DFT results

Ge3 Ru2 Tm3 (Cmcm, No. 63) by r2SCAN meta-GGA => ρ 10.00 g/cm³, decomposition energy (negative if stable) -13 meV/atom, density of states at the Fermi level 0.35 per eV per atom
KLaPd2 (Pmmn) by r2SCAN meta-GGA => ρ 5.75 g/cm³, decomposition energy (negative if stable) 172 meV/atom, E$_{coh}$ 3.72 eV per atom, density of states at the Fermi level 0.15 per eV per atom
CsTi2Ir8Sb2 (P4/mmm) by r2SCAN meta-GGA => surface energy weighted by Wulff facet area fractions 0.62 J/m², area fraction of the dominant facet family in the Wulff shape 75 %, flatness of the minimum-surface-energy crystal shape 5.84, degree of elongation of the equilibrium particle shape 1, Wulff crystal sphericity 0.58, E$_{f}$ of a 5 nm nanoparticle -0.450 eV per atom
TiTaNbC3 (Imm2) by r2SCAN meta-GGA => ρ 9.12 g/cm³, decomposition energy (negative if stable) 1 meV/atom, E$_{coh}$ 7.80 eV per atom, density of states at the Fermi level 0.31 per eV per atom